First-principles data

hydroxylated α-cristobalite SiO2(101) (single silanols, 4.9 OH/nm²), C atom (in C4H12NSi; bonded to 2 H, N and C; one of 2 alike) of the adsorbed product of the step O-H* + SiH2(NEt2)2 → O-SiH2(NEt2)* + HNEt2, surface coverage 0.61 nm⁻² | r2SCAN+rVV10 (remark: the product may have lower forms) | minimum C–H bond length: 1.09 Å | d_max(C–H): 1.10 Å | internuclear distance of the carbon-nitrogen bond: 1.49 Å | d(C–C): 1.52 Å | perpendicular height above the outermost heavy atom of the adsorbate-free substrate: 1.8 Å
adsorbate-free Ru (0001) facet, C atom (bonded to 3 H and C) of intact adsorbed MeCHO, surface coverage 0.99 nm⁻² | r2SCAN+rVV10 (remark: at best metastable, as a reacted form is lower) | minimum C–H bond length: 1.09 Å | d_max(C–H): 1.10 Å | d(C–C): 1.51 Å | perpendicular height above the outermost heavy atom of the adsorbate-free substrate: 3.0 Å